r2SCAN+rVV10 predicts that Na2PtSe2(1 0 0) surface (Cmc21, #36) (7.4 Å film) has an electron affinity (EA) of 3.35 eV. r2SCAN+SOC predicts that a sheet of Hf2ZrS4Te2 (C2/m) (1 layer) has an electron affinity (EA) of 4.90 eV. hybrid DFT (HSE06) predicts that La2Ni2AsP(11-20) surface (P-6m2, #187) (6.1 Å film) (remark: doubtful: this k-mesh is coarse for a metal) has an electron affinity (EA) of 3.08 eV. HSE06@PBE gives the (11-20) surface of CuPt-ordered In2PAs (R3m) (6.3 Å film) an electron affinity (EA) of 4.29 eV. r2SCAN+D3(BJ)-ATM gives a 2D form of PtOF2 an electron affinity (EA) of 8.24 eV. DFT-LDA gives K2MnH6(1 1 0) surface (Fm-3m, #225) (5.7 Å film) an electron affinity (EA) of 3.33 eV. hybrid DFT (HSE06) gives La2GeS5(1 0 0) surface (Pbam, #55) (3.9 Å film) an electron affinity (EA) of 5.00 eV. DFT (r2SCAN) gives a 2D form of Mo2SSeTe2 (C2/m, #12) (1 layer) (remark: doubtful) an electron affinity (EA) of 4.49 eV. DFT (PBEsol) gives Al5P3As2(0 1 0) surface (Cm, #8) (5.9 Å film) an electron affinity (EA) of 5.22 eV. DFT (PBEsol) gives the (010) surface of YWN3 (Ama2) (7.2 Å film) an electron affinity (EA) of 3.12 eV. rev-vdW-DF2 predicts that Ca2Au2PSb(11-20) surface (P3m1, #156) (6.7 Å film) has an electron affinity (EA) of 3.60 eV. DFT (r2SCAN) gives a neutral Se-site vacancy (V_{Se}) in a sheet of Bi2S2Se (35-atom cell) an electron affinity (EA) of 4.88 eV. hybrid DFT (HSE06) predicts that the (001) surface of CsAgS3 (C2/c) (10.3 Å film) has an electron affinity (EA) of 2.65 eV. hybrid DFT (HSE06) gives the (11-20) surface of AlBN2 (R3m) (7.1 Å film) an electron affinity (EA) of 2.23 eV. HISS gives a 2D form of HfW2O8 (P-3m1, #164) (3 layers) an electron affinity (EA) of 4.87 eV. hybrid DFT (HSE06) predicts that AlSb(1 1 0) surface (P42/mnm, #136) (13.3 Å film) has an electron affinity (EA) of 4.11 eV. Experimentally, AlSb (F-43m) has an electron affinity of 3.65 eV (single crystal, (110) face, photoelectric threshold minus gap). DFT-LDA gives GaAl2PAs2(1 0 0) surface (Immm, #71) (3.6 Å film) an electron affinity (EA) of 4.87 eV. HISS predicts that Rb2PdSSe(1 0 0) surface (Cmc21, #36) (7.4 Å film) has an electron affinity (EA) of 1.54 eV. hybrid DFT (HSE06) predicts that BaSrCdAs2(1 0 0) surface (Cmc21, #36) (9.0 Å film) has an electron affinity (EA) of 2.80 eV. DFT (PBEsol) gives Cd2Zn3Se5(1 0 0) surface (I-4m2, #119) (4.1 Å film) an electron affinity (EA) of 3.62 eV. HISS+SOC predicts that the (001) surface of YAgSnTe3 (P21/m) (9.4 Å film) has an electron affinity (EA) of 4.01 eV. DFT (r2SCAN) predicts that Cs2SrSn2Se4(0 1 0) surface (C2/m, #12) (4.2 Å film) (remark: doubtful: the cells may differ in a second way, such as a distortion that only some of them made, so their differences needn't come from the stated change) has an electron affinity (EA) of 2.93 eV. DFT (r2SCAN) gives AuO(1 1 0) surface (I41/a, #88) (9.6 Å film) an electron affinity (EA) of 6.26 eV. DFT (r2SCAN) gives InBiS2(0 1 0) surface (P21/m, #11) (11.1 Å film) an electron affinity (EA) of 4.61 eV.